1. rutile-type ZrO2 (P42/mnm): HSE06@PBE theoretical band gap 5.59 eV [experimental value: ZrO2 (phase not stated): band gap = 5.8 eV (gate oxide)]